Simulation summary

| Crystal | Symmetry | Case | Method | Remark | Result |
|---|---|---|---|---|---|
| Al8NiSc2 | No. 123 | - | r2SCAN meta-GGA | - | density of states N(E) averaged over approximately E_F ± 0.4 eV 0.303 states/eV per atom |
| YLa2Mg | No. 99 | - | r2SCAN meta-GGA | - | density of states N(E) averaged over approximately E_F ± 0.4 eV 1.248 states/eV per atom |
| ScNb2Si2 | P4/mbm | neutral Si vacancy, 30-atom cell | HSE12+SOC | - | density of states N(E) averaged over approximately E_F ± 0.4 eV 0.391 states/eV per atom |
| TiCu4ZnAl2 | P4/mmm | neutral Al vacancy (next to 8 Cu and 4 Ti), 32-atom cell | r2SCAN meta-GGA | - | density of states N(E) averaged over approximately E_F ± 0.4 eV 0.449 states/eV per atom |
| ReMo2NbS8 | No. 25 | - | r2SCAN meta-GGA | - | density of states N(E) averaged over approximately E_F ± 0.4 eV 0.359 states/eV per atom |
| 4H(b)-TaSe2 | - | - | BEEF-vdW | - | density of states N(E) averaged over approximately E_F ± 0.4 eV 0.575 states/eV per atom |
| Al4Ni3Rh | No. 123 | substitutional Pd impurity at the Rh site (Pd_Rh), on 1 of 4 sublattice sites | HSEsol | - | density of states N(E) averaged over approximately E_F ± 0.4 eV 0.302 states/eV per atom |
| CaRh2 | Fd-3m | - | LAK | - | density of states N(E) averaged over approximately E_F ± 0.4 eV 0.895 states/eV per atom |
| CaYAu2Ga4 | Amm2 | - | GGA-PBEsol | - | density of states N(E) averaged over approximately E_F ± 0.4 eV 0.278 states/eV per atom |
| ordered LaNi2In0.5Ga1.5 | No. 115 | - | HSE06 hybrid DFT | - | density of states N(E) averaged over approximately E_F ± 0.4 eV 0.566 states/eV per atom |
| BiSnAg2Te4 | No. 10 | substitutional Si impurity at the Bi site (Si_Bi), on 1 of 4 sublattice sites | r2SCAN+SOC | doubtful | density of states N(E) averaged over approximately E_F ± 0.4 eV 0.313 states/eV per atom |
| GaCa5Ge2 | No. 140 | substitutional Sb impurity at the Ge site (Sb_Ge), on 1 of 8 sublattice sites | optPBE-vdW | - | density of states N(E) averaged over approximately E_F ± 0.4 eV 0.615 states/eV per atom |
| ordered HfS0.5Te1.5 | No. 12 | - | r2SCAN+rVV10 | - | density of states N(E) averaged over approximately E_F ± 0.4 eV 0.166 states/eV per atom |
| MoNbTaP3 | No. 156 | substitutional Hf impurity at the Ta site (Hf_Ta), on 1 of 4 sublattice sites | SCAN | - | density of states N(E) averaged over approximately E_F ± 0.4 eV 0.329 states/eV per atom |
| AuCa | No. 63 | neutral Au vacancy (V_Au), simulation box of 24 atoms | r2SCAN+D3(BJ)-ATM+SOC | - | density of states N(E) averaged over approximately E_F ± 0.4 eV 0.526 states/eV per atom |
| InLa4Ge | No. 11 | neutral La vacancy (V_La) (next to 2 Ge and 1 In), simulation box of 24 atoms | GGA-PBEsol | - | density of states N(E) averaged over approximately E_F ± 0.4 eV 1.086 states/eV per atom |
| Y4O | No. 221 | substitutional N impurity at the O site (N_O), on 1 of 8 sublattice sites | HSE06 hybrid DFT | - | density of states N(E) averaged over approximately E_F ± 0.4 eV 1.058 states/eV per atom |
| VTe5 | - | Br substituting for Te (6-fold site) in a sheet, 1 in 30 | DFT-LDA | - | density of states N(E) averaged over approximately E_F ± 0.4 eV 0.448 states/eV per atom; spin polarization near E_F 49.85 %; total magnetic moment per cell 6.198 Bohr magnetons; largest atomic spin magnetic moment 1.623 Bohr magnetons |
| Ir5La2B4 | No. 69 | substitutional Ag impurity at the Ir site (Ag_Ir) (site 2 of 3), on 1 of 15 sublattice sites | optB88-vdW | - | density of states N(E) averaged over approximately E_F ± 0.4 eV 0.366 states/eV per atom |
| Ni5ZrAs | No. 123 | substitutional Ga impurity at the As site (Ga_As), on 1 of 4 sublattice sites | r2SCAN+SOC | - | density of states N(E) averaged over approximately E_F ± 0.4 eV 0.380 states/eV per atom |
| ZnNiIrSr | No. 160 | - | LDA (VWN) | - | density of states N(E) averaged over approximately E_F ± 0.4 eV 0.688 states/eV per atom |
| Sn2AlHf5 | No. 15 | neutral Hf vacancy (V_Hf) (15-fold site), simulation box of 32 atoms | HSE06 hybrid DFT | - | density of states N(E) averaged over approximately E_F ± 0.4 eV 0.602 states/eV per atom |
| AuSrAs | No. 187 | - | rMS-RPBEl | - | density of states N(E) averaged over approximately E_F ± 0.4 eV 0.213 states/eV per atom |
| Al3AgCo | No. 156 | substitutional Ga impurity at the Al site (Ga_Al) (8-fold site), on 1 of 18 sublattice sites | HSE06 hybrid DFT | - | density of states N(E) averaged over approximately E_F ± 0.4 eV 0.216 states/eV per atom |